[DFT-r2SCAN] amorphous form of InGaZnO₄, O atom (bonded to 2 Ga and 1 Zn; 2.63 Å from the defect) at interstitial H (charge -1; as H on metal; nearest metals Zn at 1.6 Å, Zn at 1.7 Å, Zn at 3.0 Å, Ga at 3.1 Å and Zn at 3.2 Å) (remark: such values missed their lab check; a learned potential made the glass; usually not the lowest form at this charge): C_Q(¹⁷O) = 5.71 MHz, η (EFG) = 0.13